compound; space group; system; method; remark; work function Φ [eV]
GdPdSb; P63mc; (10-10) surface, 3.9 Å film; r²SCAN; -; 4.57
MnPt3O8; -; Sb substituting for Pt in a sheet, 1 in 9; PBEsol; -; 5.92
TiPo; P63/mmc; (11-20) surface, 3.7 Å film; LDA; doubtful; 3.78
Ag2BrCl3; Pm; isolated sheet, layer number N = 1; rVV10; doubtful; 7.04
CoPdNi; C2/m; (100) surface plane, thickness t = 21.3 Å; r²SCAN; -; 4.58
ZrAu2Al2; P4/nmm; (100) surface, 8.1 Å film; PBEsol; -; 4.51
TiWNi2Si2; P2_1/m; (010) surface plane, thickness t = 5.4 Å; HISS; -; 4.98
ScPdP; Pnma; (001) surface plane, thickness t = 7.4 Å; TASK; -; 2.32
Ag2Cu3; -; (101) film, about 8 Å thick, with Ti for the outermost Ag; r²SCAN; doubtful; 4.10
TaCuGe; Pnma; (001) surface plane, thickness t = 14.7 Å; HLE17; -; 4.74
RhCo4Ga5; P4/mmm; (110) surface plane, thickness t = 6.1 Å; r²SCAN; doubtful: the cell isn't fully relaxed; 4.81
BaFeSi3; -; (100) film, about 8 Å thick (on the ordered crystal's own axes), with Cu for the outermost Fe; r²SCAN; -; 3.12